First-principles data

Compound, Symmetry, Functional, Remark, ΔE_mix vs. I4/mmm MgLa2O4 and I4/mmm ZnLa2O4 [meV atom⁻¹]
MgZnLa4O8, No. 65, SevenNet-l3i5 (machine-learned potential), doubtful: the cell and its end members may not have kept one structure, -0.233